Simulation summary

| Formula | Space group | System | Method | Result |
|---|---|---|---|---|
| Ag2CuF4 | Cmce, no. 64 | +1% biaxial strain in the (001) plane | RS-DDH | total magnetic moment per atom 0.1 μB per atom |
| CaCoO8S2 | C2/m, no. 12 | spins 120° spiral | LDA | calculated E_gap 0.0 eV |